r2SCAN meta-GGA gives CaMnRuSi$_{2}$ in I$\bar{4}$m2 a lattice constant a of 4.006 Å, a lattice constant c of 10.42 Å, a density of 5.009 g/cm³, a mean distance to the nearest neighbour of 2.545 Å and a shortest distance between two atoms of 2.405 Å.